r²SCAN+rVV10 gives a surface Ti atom (bonded to 5 O, and to O of the adsorbate; 1.5 Å below the adsorbate-free surface's top heavy atom) beside the adsorbed product of the step O-Ti(OEt)3* + H2O → O-Ti(OH)(OEt)2* + EtOH (earlier: Ti(OEt)4 monomer binds at O-H and loses OEt as EtOH) on hydroxyl-covered anatase TiO₂(001) with a terminal OH density of 4.7 × 10¹⁴ cm⁻² (adsorbed at an areal density of 0.78/nm²) (remark: the real surface's full reconstruction is left out; the product may have lower forms) a shortest Ti–O bond of 1.81 angstrom, a longest Ti-O bond distance of 2.08 angstrom and a Ti(surface)-O(adsorbate) bond distance of 2.00 angstrom.